Calculated properties

Task: estimate the GGA-PBEsol result for MgCd2ZnSe4 (P1).
Answer: a 4.190 Å, cell parameter along the b axis 7.273 Å and cell parameter along the c axis 7.288 Å